Relaxed structures from a DFT study of interstitial H near the interface of HfO2/SiO2 on Si(001)

They can include metastable forms and reference structures, such as a clean host or a free molecule. Learned potentials proposed many of the starting structures, and made any amorphous part.

A periodic cell (H5Hf33O130Si122, net moment 1 μB), relaxed in HSE06:
290
Lattice="10.8885 0 0 0 10.8885 0 1.0762 -0.3654 37.9438" pbc="T T T"
O 2.864 2.717 0.162
O 8.328 8.107 0.216
Si 4.041 3.841 0.293
Si 9.472 9.259 0.267
Si 1.604 1.721 0.426
Si 2.014 7.048 0.375
Si 4.113 9.385 0.431
Si 7.209 6.969 0.502
Si 7.517 1.791 0.581
Si 9.184 3.567 0.625
Si 0.252 8.14 1.545
Si 2.836 0.047 1.625
Si 8.493 0.01 1.717
Si 5.68 2.774 1.662
Si 3.035 5.456 1.717
Si 5.642 8.189 1.75
Si 8.313 5.38 1.803
Si 0.111 2.755 1.859
Si 4.279 1.373 2.983
Si 9.793 6.789 2.998
Si 1.536 9.524 3.001
Si 1.569 4.153 3.07
Si 4.349 6.795 3.128
Si 7.043 9.567 3.05
Si 9.792 1.285 3.195
Si 6.932 4.099 3.162
Si 5.638 0.022 4.384
Si 2.936 2.735 4.377
Si 8.357 2.701 4.435
Si 0.221 5.484 4.438
Si 2.92 8.183 4.383
Si 8.413 8.16 4.369
Si 5.651 5.462 4.536
Si 0.265 10.828 4.494
Si 1.617 1.365 5.785
Si 6.988 1.361 5.778
Si 4.257 4.077 5.803
Si 9.739 4.086 5.769
Si 1.574 6.841 5.778
Si 7.065 6.832 5.803
Si 4.292 9.538 5.76
Si 9.742 9.492 5.795
Si 8.37 -0.004 7.106
Si 0.221 2.72 7.121
Si 5.645 2.726 7.136
Si 2.915 5.47 7.13
Si 5.668 8.188 7.132
Si 2.962 0.013 7.159
Si 8.4 5.444 7.159
Si 0.214 8.154 7.161
Si 4.326 1.376 8.524
Si 9.725 1.357 8.468
Si 1.565 4.107 8.477
Si 7.006 4.078 8.495
Si 4.297 6.81 8.485
Si 9.752 6.801 8.533
Si 1.577 9.525 8.497
Si 7.034 9.548 8.494
Si 11.062 -0.023 9.824
Si 8.36 2.703 9.845
Si 2.956 2.781 9.825
Si 5.65 5.446 9.849
Si 5.708 0.022 9.87
Si 11.106 5.43 9.874
Si 2.957 8.178 9.857
Si 8.375 8.182 9.862
Si 1.565 1.379 11.066
Si 9.694 4.076 11.193
Si 1.591 6.807 11.207
Si 6.989 6.826 11.198
Si 4.355 9.54 11.198
Si 7.055 1.352 11.289
Si 4.315 4.104 11.256
Si 9.713 9.533 11.259
Si 2.961 0.093 12.406
Si 11.072 2.649 12.438
Si 8.343 5.477 12.542
Si 5.684 2.731 12.624
Si 2.969 5.51 12.603
Si 5.686 8.184 12.619
Si 11.112 8.164 12.562
Si 8.353 -0.052 12.714
Si 1.534 4.033 13.713
Si 1.679 9.578 13.703
Si 4.301 1.321 13.908
Si 9.81 1.323 13.942
Si 9.727 6.819 13.913
Si 6.987 4.161 13.974
Si 4.245 6.942 14.034
Si 7.003 9.473 14.15
Si 10.919 5.178 15.047
Si 2.656 2.511 15.056
Si 8.675 2.998 15.128
Si 3.269 8.795 15.216
Si 5.095 10.406 15.219
Si 5.845 5.785 15.304
Si 8.244 7.846 15.457
O 1.7 1.289 15.561
O 9.811 4.086 15.631
O 7.062 6.768 15.765
Si 11.089 0.741 15.864
H 0.803 5.797 16.144
O 3.037 3.345 16.4
O 8.061 2.257 16.452
O 11.267 10.124 16.468
H 5.374 -0.053 16.619
O 5.129 5.387 16.71
O 2.551 8.61 16.707
O 8.923 8.107 16.94
H 10.533 1.537 16.977
Si 1.326 9.318 17.517
Si 2.562 3.405 17.943
Si 7.819 2.721 17.981
O 6.415 3.522 17.972
O 10.013 5.921 17.978
O 1.037 3.99 18.055
Si 5.284 4.657 18.131
Si 9.797 7.511 18.182
O 11.252 8.22 18.212
O 9.186 3.485 18.448
O 2.641 1.921 18.556
O 3.785 4.245 18.625
Si 10.466 4.496 18.621
O 1.96 10.277 18.657
O 7.487 1.466 18.917
O 5.914 5.594 19.294
Si 2.054 0.769 19.506
O 9.03 7.765 19.617
O 11.436 1.258 19.882
O 6.656 10.077 19.964
Si 7.523 0.549 20.233
O 10.68 4.722 20.194
O 9.113 0.255 20.458
O 2.922 0.601 20.849
Si 6.365 5.199 20.802
Si 10.379 1.033 21.055
O 7.805 4.544 21.08
Si 9.194 7.995 21.216
Hf 5.989 8.803 21.291
O 5.262 4.173 21.434
O 6.363 6.668 21.507
O 7.048 1.227 21.611
O 10.351 8.953 21.619
O 3.237 5.777 21.671
Hf 9.697 4.47 21.82
O 10.025 2.42 21.892
O 4.144 8.243 21.881
O 7.845 8.564 22.028
O 9.306 6.581 22.059
O 2.837 3.166 22.169
Si 3.873 4.386 22.195
O 1.55 7.721 22.154
O 11.04 0.289 22.335
Si 3.01 7.205 22.374
O 5.412 10.267 22.57
Hf 3.123 1.053 22.764
O 11.264 4.814 23.144
Hf 0.693 9.25 23.132
Hf 7.569 6.646 23.322
O 2.59 9.977 23.276
Hf 6.57 0.865 23.508
O 4.877 1.946 23.564
O 1.577 1.834 23.719
O 3.83 4.615 23.849
O 6.46 5.022 23.827
Hf 10.429 1.558 23.949
O 8.844 4.879 23.942
O 8.397 1.997 23.993
O 3.342 7.227 24.045
O 5.873 7.621 24.047
Hf 4.439 9.21 24.124
Hf 1.832 3.845 24.174
Hf 10.416 6.046 24.725
O 11.454 7.843 24.662
O 10.635 10.628 24.735
O 8.72 7.452 24.779
O 6.215 10.173 24.885
Hf 7.489 3.621 25.015
Hf 5.033 5.931 24.991
O 3.705 0.342 25.068
O 10.996 3.076 25.259
O 6.564 1.693 25.515
O 1.367 5.498 25.45
Hf 4.527 2.2 25.701
O 2.704 3.02 25.89
O 5.575 4.02 25.933
Hf 2.149 7.329 26.01
O 3.702 8.787 26.023
O 6.69 6.281 26.33
O 3.745 6.038 26.509
O 8.605 9.778 26.517
O 9.78 6.009 26.603
Hf 6.823 -0.231 26.746
Hf 8.296 7.591 26.78
Hf 10.524 10.44 26.79
O 1.454 0.785 26.86
O 7.977 3.765 26.91
O 1.277 9.133 26.873
Hf 3.016 10.482 26.912
O 9.925 1.467 27.045
Hf 0.932 2.722 27.161
O 4.686 0.914 27.345
O 6.5 8.841 27.561
Hf 6.505 4.931 27.899
O 9.97 7.944 28.018
O 1.935 6.911 28.066
O 7.253 1.153 28.175
O 10.38 3.925 28.201
O 2.236 3.796 28.321
Hf 8.867 2.509 28.381
O 4.903 3.696 28.475
Hf 3.374 5.48 28.495
O 8.021 6.185 28.546
Hf 9.953 5.87 28.744
O 5.212 6.414 28.845
O 2.771 9.726 28.875
O 10.618 10.338 28.869
Hf 0.828 8.521 28.976
Hf 5.589 1.891 29.202
O 0.917 1.88 29.362
O 7.294 3.476 29.411
Hf 5.765 8.351 29.392
O 5.399 10.501 29.651
O 3.724 1.52 29.899
O 11.06 6.947 30.11
Hf 2.352 2.983 30.205
O 9.261 1.876 30.266
O 2.889 5.117 30.377
O 7.374 8.23 30.379
Hf 3.603 10.379 30.527
Hf 10.889 0.494 30.583
O 9.542 4.65 30.766
O 4.415 8.498 30.9
O 0.903 9.367 30.882
O 5.854 2.497 31.247
Hf 7.926 3.248 31.401
O 1.94 0.855 31.608
O 1.066 3.694 31.671
Si 7.716 8.418 31.944
Si 10.586 4.501 31.979
O 3.515 3.399 32.062
O 7.074 4.927 32.098
Hf 11.164 7.872 32.142
O 9.175 7.856 32.194
O 9.882 0.104 32.279
O 2.404 7.221 32.26
O 7.47 9.961 32.33
Si 4.829 2.602 32.515
Hf 2.521 5.196 32.463
O 7.822 1.716 32.637
O 11.247 5.821 32.616
O 3.208 9.847 32.701
O 6.515 7.596 32.762
Si 8.416 0.257 32.932
O 4.244 1.125 32.879
Si 2.736 0.48 32.997
O 4.738 5.963 32.954
Hf 4.061 7.964 32.964
O 9.787 3.598 33.097
Si 6.386 5.948 33.105
O 5.429 3.304 33.857
O 11.185 8.712 33.937
O 1.92 0.785 34.318
O 2.446 5.22 34.422
O 7.193 5.848 34.518
O 8.271 0.075 34.555
Si 9.995 3.439 34.754
O 3.423 7.633 34.82
O 11.517 2.883 35.105
O 3.49 2.521 35.346
O 8.803 2.505 35.272
O 9.632 4.907 35.309
O 9.266 7.458 35.258
Si 5.114 2.784 35.385
Si 2.454 6.469 35.443
Si 10.758 8.136 35.372
O 6.209 1.568 35.524
Si 1.96 1.946 35.46
Si 8.486 6.059 35.49
Si 7.821 1.244 35.571
O 11.836 6.992 35.736
O 5.438 3.783 36.633
O 10.805 9.213 36.616
O 1.875 1.249 36.919
O 2.88 5.904 36.907
O 7.861 6.001 36.986
O 8.156 0.791 37.073
H 10.736 3.619 37.236
H 5.837 9.592 37.165
O 4.104 7.891 37.903

A periodic cell (H9Hf66O260Si244, charge +1), relaxed in HSE06:
579
Lattice="10.8885 10.8885 0 -10.8885 10.8885 0 1.0762 -0.3654 37.9438" pbc="T T T"
O -2.563 8.113 0.221
O -8.029 13.613 0.168
O 2.859 13.615 0.167
O -2.561 19.001 0.222
Si -1.42 9.264 0.262
Si -6.851 14.736 0.289
Si 4.037 14.737 0.287
Si -1.418 20.153 0.264
Si 1.599 1.727 0.423
Si 2.012 7.052 0.37
Si -6.779 9.393 0.433
Si 4.112 9.39 0.429
Si 1.6 12.616 0.421
Si 2.012 17.942 0.372
Si -3.682 6.972 0.497
Si -3.68 17.861 0.498
Si -1.706 3.573 0.621
Si -3.377 12.684 0.578
Si 7.512 12.683 0.578
Si -1.706 14.463 0.622
Si 0.25 8.147 1.544
Si 0.25 19.037 1.549
Si -8.058 10.944 1.63
Si 2.834 10.944 1.623
Si 3.031 5.461 1.716
Si -5.249 8.193 1.748
Si 5.64 8.193 1.748
Si -2.4 10.904 1.714
Si 8.489 10.904 1.716
Si -5.212 13.669 1.664
Si 5.678 13.669 1.661
Si 3.032 16.35 1.716
Si -2.575 5.385 1.803
Si -2.575 16.275 1.806
Si 0.106 2.762 1.859
Si 0.106 13.651 1.856
Si -1.097 6.795 2.993
Si -9.36 9.535 3.005
Si 1.532 9.534 2.995
Si -3.85 9.573 3.045
Si 7.039 9.572 3.046
Si -6.613 12.269 2.982
Si 4.275 12.268 2.978
Si -1.097 17.684 2.996
Si 1.565 4.16 3.066
Si -6.544 6.801 3.124
Si 4.345 6.801 3.124
Si 1.564 15.049 3.065
Si -1.101 1.293 3.193
Si -3.961 4.109 3.159
Si -1.101 12.181 3.19
Si -3.961 14.998 3.16
Si -2.537 2.71 4.434
Si 0.216 5.49 4.435
Si -7.972 8.191 4.384
Si -2.479 8.166 4.365
Si 2.915 8.192 4.38
Si -5.254 10.916 4.382
Si 5.634 10.918 4.38
Si -7.957 13.631 4.378
Si -2.536 13.597 4.434
Si 2.932 13.631 4.374
Si 0.218 16.378 4.437
Si -2.479 19.055 4.369
Si -5.243 5.469 4.534
Si 5.644 5.47 4.536
Si -10.632 10.84 4.502
Si 0.26 10.837 4.49
Si -1.153 4.095 5.767
Si 4.255 4.084 5.802
Si -3.828 6.839 5.798
Si 1.571 6.848 5.772
Si -6.598 9.545 5.757
Si -1.15 9.5 5.788
Si 4.288 9.546 5.753
Si -9.277 12.265 5.789
Si -3.903 12.254 5.775
Si 1.608 12.263 5.779
Si 6.983 12.255 5.775
Si -1.153 14.982 5.767
Si 4.253 14.972 5.799
Si -3.828 17.726 5.801
Si 1.572 17.734 5.776
Si -1.155 20.387 5.799
Si 0.214 2.736 7.129
Si 2.909 5.477 7.13
Si -5.223 8.193 7.133
Si 5.662 8.196 7.131
Si -2.523 10.887 7.107
Si 8.357 10.892 7.116
Si -5.247 13.619 7.136
Si 0.217 13.619 7.125
Si 5.641 13.622 7.134
Si 2.914 16.363 7.132
Si -2.494 5.451 7.157
Si 0.208 8.16 7.156
Si -7.93 10.908 7.156
Si 2.955 10.91 7.151
Si -2.491 16.339 7.159
Si 0.213 19.049 7.16
Si -1.167 1.364 8.467
Si -3.886 4.086 8.49
Si 1.563 4.126 8.489
Si -6.59 6.813 8.485
Si -1.145 6.814 8.528
Si 4.298 6.812 8.481
Si -9.311 9.531 8.491
Si 1.571 9.535 8.484
Si -3.859 9.552 8.496
Si 7.015 9.55 8.505
Si -6.567 12.269 8.52
Si -1.173 12.256 8.464
Si 4.313 12.273 8.515
Si -3.884 14.972 8.491
Si 1.561 15.007 8.484
Si -1.138 17.697 8.527
Si 2.952 2.785 9.826
Si 2.95 8.189 9.846
Si 0.168 10.87 9.815
Si 11.064 10.872 9.819
Si 8.354 13.6 9.841
Si 2.959 13.68 9.831
Si -5.236 5.449 9.855
Si 5.65 5.449 9.851
Si 0.2 5.452 9.885
Si -7.931 8.184 9.852
Si -2.524 8.178 9.872
Si 8.376 8.187 9.862
Si -5.186 10.915 9.87
Si 5.681 10.929 9.879
Si -2.536 13.598 9.852
Si 0.215 16.334 9.882
Si 1.567 1.381 11.065
Si 1.547 12.28 11.052
Si -1.203 4.085 11.193
Si -3.901 6.821 11.216
Si 1.603 6.83 11.214
Si 7.001 6.823 11.191
Si -6.53 9.538 11.193
Si 4.348 9.515 11.208
Si -1.197 14.974 11.19
Si 1.592 17.712 11.21
Si 4.316 4.104 11.252
Si 9.716 9.54 11.252
Si -1.193 9.557 11.252
Si -3.851 12.25 11.29
Si 7.04 12.252 11.279
Si 4.321 14.998 11.268
Si 0.178 2.654 12.423
Si -7.917 10.977 12.396
Si 2.956 11.029 12.418
Si 0.184 13.551 12.438
Si -2.552 5.463 12.564
Si 2.965 5.507 12.597
Si -5.207 8.184 12.628
Si 0.168 8.171 12.586
Si 5.71 8.183 12.62
Si -5.22 13.619 12.646
Si 5.7 13.629 12.644
Si -2.544 16.367 12.553
Si 2.974 16.413 12.601
Si 0.228 19.065 12.568
Si -2.557 10.844 12.716
Si 8.346 10.854 12.682
Si 1.845 9.42 13.618
Si 1.532 4.039 13.702
Si -9.216 9.608 13.735
Si 1.541 14.939 13.702
Si -1.17 6.798 13.947
Si -6.608 12.204 13.926
Si -1.076 12.204 13.918
Si 4.316 12.218 13.93
Si 9.793 12.213 13.919
Si -1.152 17.709 13.916
Si -3.87 4.131 14.025
Si -6.632 6.929 14.046
Si 4.284 6.907 14.003
Si -3.887 15.033 13.98
Si 7.031 9.48 14.138
Si -3.891 9.476 14.155
Si 2.647 13.417 15.05
Si 2.624 2.518 15.065
Si 0.054 5.169 15.07
Si -2.195 13.875 15.141
Si 0.042 16.068 15.053
Si 0.565 0.183 15.155
Si -2.162 2.964 15.179
Si -7.61 8.781 15.215
Si -5.792 10.407 15.233
Si 5.143 10.417 15.228
Si -5.036 5.771 15.314
Si 5.868 5.765 15.316
Si 3.376 8.746 15.253
Si -2.654 7.849 15.469
Si 8.255 7.846 15.46
O 1.671 12.191 15.509
O 1.564 1.395 15.59
O -1.055 14.961 15.626
O -1.042 4.075 15.658
O -3.827 6.766 15.773
O 7.066 6.773 15.756
Si 0.204 11.578 15.826
H 0.818 16.686 16.147
H 0.839 5.801 16.15
O 0.502 10.022 16.25
O 3.037 3.337 16.402
O 3.024 14.231 16.398
O -2.794 13.126 16.46
O 8.16 13.081 16.499
H -5.509 10.835 16.631
H 5.408 10.839 16.632
O 0.32 21.137 16.55
O 5.128 5.398 16.711
O 2.606 8.546 16.703
O 5.113 16.288 16.712
O 2.496 19.548 16.678
O -1.971 8.118 16.943
O -1.972 19 16.941
H -0.363 12.238 17.017
Si 1.355 9.29 17.452
Si 1.292 20.26 17.53
Si 2.565 3.398 17.95
Si 2.565 14.298 17.949
O -4.462 14.416 17.929
O 6.447 14.418 17.882
O -0.86 5.925 17.97
Si -3.059 13.614 17.985
Si 7.842 13.605 17.999
O -0.863 16.824 17.973
O 1.043 3.991 18.061
Si 5.291 4.654 18.131
O 1.044 14.892 18.058
Si 5.304 15.533 18.12
Si -1.088 7.513 18.178
O 0.363 8.238 18.158
Si -1.098 18.412 18.191
O 0.342 19.145 18.21
O -1.693 14.386 18.437
O -1.691 3.494 18.471
O 2.632 12.81 18.547
O 3.793 4.242 18.618
Si -0.409 4.504 18.636
O 1.938 10.306 18.558
O -8.233 12.808 18.565
O 3.809 15.112 18.619
Si -0.416 15.401 18.629
O -8.917 10.278 18.679
O -3.402 12.369 18.926
O 7.452 12.387 18.955
O -4.943 5.563 19.284
O 5.928 5.582 19.29
Si 2.038 11.648 19.48
Si -8.83 11.664 19.52
O -1.84 7.773 19.611
O -1.871 18.653 19.618
O 0.552 1.27 19.884
O 0.531 12.125 19.858
O -4.241 10.083 19.959
O 6.655 10.079 19.97
O -0.194 4.746 20.203
Si -3.372 11.439 20.238
Si 7.523 11.436 20.248
O -0.207 15.624 20.198
O 9.117 11.153 20.439
O -1.783 11.139 20.454
Si -4.513 5.194 20.806
O 2.903 11.456 20.819
Si -4.518 16.087 20.806
O -7.964 11.495 20.862
Si -0.515 11.915 21.049
Si -0.509 1.038 21.054
O -3.075 4.538 21.085
O -3.081 15.424 21.075
Si -1.691 8 21.217
Si -1.697 18.886 21.22
Hf -4.903 8.807 21.293
Hf 5.987 8.806 21.304
O -5.627 15.066 21.434
O 5.267 15.06 21.429
O -4.521 6.669 21.494
O 6.371 6.67 21.502
O -0.533 8.958 21.612
O -3.843 12.118 21.614
O 7.06 12.103 21.632
O -0.533 19.84 21.607
O 3.232 5.775 21.671
O 3.238 16.661 21.664
Hf -1.184 4.473 21.828
Hf -1.193 15.357 21.826
O -0.863 2.424 21.89
O -6.745 8.24 21.869
O 4.139 8.239 21.852
O -0.861 13.307 21.877
O -3.042 8.569 22.02
O 7.848 8.57 22.036
O -1.582 6.584 22.055
O 1.549 7.721 22.15
O 2.846 14.043 22.142
O -1.585 17.469 22.057
O 2.841 3.165 22.176
Si 3.873 4.388 22.199
Si 3.874 15.269 22.185
O 1.55 18.605 22.151
O 0.141 0.288 22.334
O 0.155 11.178 22.327
Si 3.009 7.207 22.368
Si 3.01 18.09 22.368
O -5.478 10.269 22.572
O 5.396 10.274 22.575
Hf 3.125 11.936 22.741
Hf -7.761 11.941 22.78
O 0.38 4.819 23.146
Hf 0.694 9.249 23.132
O 0.378 15.698 23.141
Hf 0.693 20.136 23.129
Hf -3.319 6.649 23.321
O -8.299 9.973 23.276
O 2.59 9.979 23.269
Hf -3.318 17.541 23.327
Hf 6.567 11.749 23.523
Hf -4.317 11.753 23.515
O -6.005 12.839 23.57
O 4.87 12.827 23.562
O 1.573 1.834 23.719
O 1.586 12.72 23.707
O -4.427 5.024 23.819
O 3.828 15.495 23.839
O -4.425 15.916 23.824
O 3.831 4.621 23.851
O -2.043 4.881 23.938
Hf -0.455 12.445 23.944
O -2.042 15.767 23.937
Hf -0.461 1.556 23.953
O 3.344 7.236 24.039
O -5.015 7.622 24.038
O 5.871 7.629 24.037
O -2.487 12.886 23.988
O 8.397 12.887 23.999
O 3.346 18.111 24.039
Hf -6.45 9.209 24.125
Hf 4.432 9.218 24.137
Hf 1.834 3.844 24.178
Hf 1.835 14.73 24.173
Hf -0.472 6.047 24.729
O 0.566 7.843 24.661
O -0.25 10.629 24.731
O 10.636 10.626 24.735
Hf -0.47 16.933 24.726
O 0.568 18.729 24.658
O -2.168 7.452 24.777
O -2.165 18.342 24.78
O -4.677 10.173 24.888
O 6.217 10.168 24.89
Hf 5.035 5.936 24.99
Hf -3.398 14.51 25.013
Hf 7.488 14.51 25.014
Hf 5.032 16.816 24.985
O -7.186 11.235 25.062
O 3.707 11.22 25.072
O 0.108 3.078 25.259
O 0.111 13.959 25.253
O 1.369 16.383 25.447
O 1.367 5.498 25.454
O -4.318 12.582 25.517
O 6.561 12.582 25.517
Hf -6.358 13.091 25.706
Hf 4.522 13.085 25.698
O 2.707 3.019 25.89
O 2.702 13.908 25.889
O -5.311 14.911 25.928
O 5.571 14.907 25.924
Hf 2.149 7.328 26.013
O -7.188 8.787 26.02
O 3.703 8.784 26.032
Hf 2.15 18.216 26.009
O -4.199 6.28 26.324
O 6.691 6.284 26.326
O 3.746 6.038 26.507
O -2.283 9.779 26.514
O 8.605 9.78 26.519
O 3.747 16.926 26.505
O -1.111 6.009 26.604
O -1.105 16.897 26.602
Hf -4.065 10.657 26.749
Hf -2.594 7.593 26.779
Hf 8.298 7.593 26.782
Hf -0.365 10.442 26.789
Hf 10.524 10.441 26.79
Hf 6.823 10.655 26.754
O 1.453 0.785 26.859
O -2.914 3.765 26.908
O 1.275 9.133 26.873
Hf -7.874 10.482 26.91
Hf 3.014 10.481 26.919
O 1.454 11.673 26.86
O -2.91 14.655 26.907
O 1.276 20.021 26.871
O -0.963 12.357 27.044
O 9.925 12.357 27.044
Hf 0.931 2.723 27.162
Hf 0.931 13.61 27.162
O -6.201 11.799 27.343
O 4.683 11.806 27.347
O -4.386 8.839 27.561
O 6.503 8.837 27.563
Hf -4.385 4.933 27.896
Hf -4.383 15.819 27.896
O -0.92 7.943 28.018
O -0.917 18.832 28.018
O 1.935 6.911 28.067
O 1.934 17.798 28.063
O -0.511 3.926 28.202
O -3.635 12.041 28.177
O 7.252 12.042 28.177
O -0.509 14.814 28.201
O 2.236 3.796 28.32
O 2.237 14.683 28.32
Hf -2.023 13.398 28.38
Hf 8.865 13.398 28.38
Hf 3.374 5.479 28.493
O -2.871 6.187 28.544
O -5.984 14.58 28.467
O 4.903 14.587 28.471
Hf 3.374 16.368 28.493
O -2.867 17.074 28.543
Hf -0.939 5.87 28.746
Hf -0.934 16.758 28.745
O -5.678 6.414 28.843
O 5.213 6.41 28.845
O -8.118 9.726 28.871
O 2.766 9.726 28.879
O -0.272 10.339 28.867
O 10.618 10.337 28.869
Hf 0.825 8.521 28.976
Hf 0.829 19.41 28.974
Hf -5.299 12.779 29.202
Hf 5.588 12.784 29.199
O 0.916 1.88 29.361
Hf 5.766 8.348 29.393
Hf -5.123 8.351 29.392
O 0.916 12.768 29.361
O -3.596 14.367 29.409
O 7.292 14.367 29.409
O -5.491 10.5 29.649
O 5.398 10.497 29.645
O -7.165 12.408 29.899
O 3.725 12.409 29.901
O 0.17 6.946 30.111
O 0.172 17.837 30.11
Hf 2.351 2.983 30.205
Hf 2.35 13.871 30.205
O -1.629 12.767 30.267
O 9.259 12.766 30.266
O 2.89 5.116 30.377
O -3.515 8.231 30.381
O 7.375 8.23 30.38
O 2.888 16.006 30.376
Hf -7.288 10.379 30.524
Hf 3.605 10.38 30.526
Hf -0.002 11.383 30.583
Hf 10.887 11.384 30.582
O -1.349 4.651 30.766
O -1.347 15.541 30.765
O -6.475 8.498 30.9
O 4.416 8.498 30.902
O 0.896 9.368 30.883
O 0.906 20.257 30.881
O -5.036 13.388 31.246
O 5.853 13.387 31.246
Hf -2.964 14.139 31.399
Hf 7.923 14.137 31.399
O 1.94 0.858 31.607
O 1.938 11.745 31.607
O 1.065 3.696 31.669
O 1.065 14.584 31.671
Si -3.175 8.42 31.946
Si 7.716 8.42 31.945
Si -0.304 4.502 31.978
Si -0.303 15.392 31.978
O 3.513 3.4 32.062
O -3.816 4.928 32.098
Hf 0.271 7.872 32.14
O 3.513 14.288 32.062
O -3.814 15.817 32.099
Hf 0.275 18.762 32.139
O -1.716 7.856 32.198
O -1.713 18.747 32.197
O 2.403 7.223 32.26
O -3.421 9.963 32.333
O 7.469 9.962 32.331
O -1.009 10.996 32.28
O 9.881 10.995 32.279
O 2.404 18.112 32.26
Hf 2.519 5.198 32.46
Si -6.061 13.493 32.514
Si 4.827 13.491 32.513
Hf 2.521 16.087 32.461
O 0.356 5.822 32.617
O -3.069 12.609 32.64
O 7.821 12.608 32.639
O 0.358 16.712 32.616
O -7.68 9.85 32.7
O 3.207 9.849 32.701
O -4.376 7.598 32.764
O 6.515 7.598 32.764
Si -2.474 11.148 32.932
Si 8.415 11.147 32.932
O -6.644 12.017 32.883
O 4.243 12.015 32.88
O 4.737 5.965 32.955
Hf -6.827 7.966 32.962
Hf 4.06 7.965 32.962
Si -8.151 11.371 32.996
Si 2.735 11.37 32.995
O 4.736 16.852 32.955
O -1.102 3.599 33.098
Si -4.505 5.95 33.103
Si 6.385 5.951 33.104
O -1.102 14.489 33.097
O 0.296 8.714 33.936
O -5.462 14.197 33.856
O 5.427 14.194 33.855
O 0.297 19.604 33.936
O 1.92 0.788 34.318
O 1.919 11.677 34.317
O 2.443 5.221 34.422
O 2.443 16.11 34.423
O -3.698 5.849 34.518
O -3.697 16.738 34.52
O -2.618 10.967 34.556
O 8.271 10.966 34.556
Si -0.895 3.441 34.753
O 3.421 7.636 34.821
Si -0.895 14.331 34.752
O 3.423 18.525 34.821
O 0.626 2.885 35.109
O 0.626 13.775 35.108
O -1.257 4.909 35.311
O -1.625 7.461 35.261
O -2.085 13.398 35.277
O 3.489 13.413 35.349
O 8.803 13.397 35.278
O -1.256 15.799 35.31
O -1.624 18.35 35.262
O 3.489 2.525 35.351
Si 2.451 6.472 35.44
Si -0.132 8.138 35.368
Si -5.777 13.676 35.382
Si 5.112 13.675 35.382
Si 2.452 17.362 35.44
Si -0.131 19.027 35.369
Si 1.958 1.949 35.458
Si -2.404 6.061 35.486
O -4.681 12.462 35.526
O 6.208 12.461 35.527
Si 1.958 12.838 35.456
Si -2.403 16.951 35.487
Si -3.07 12.138 35.569
Si 7.819 12.136 35.569
O 0.946 6.995 35.739
O 0.947 17.884 35.739
O -0.086 9.216 36.615
O -5.454 14.676 36.633
O 5.435 14.676 36.631
O -0.085 20.105 36.616
O 1.874 1.25 36.919
O 2.876 5.908 36.906
O 1.874 12.14 36.917
O 2.876 16.799 36.908
O -3.029 6.003 36.985
O -3.027 16.892 36.986
O -2.74 11.685 37.075
O 8.149 11.682 37.075
H -0.147 3.635 37.238
H -5.057 9.606 37.17
H 5.835 9.599 37.164
H -0.15 14.527 37.238
O -6.788 7.899 37.907
O 4.102 7.896 37.906
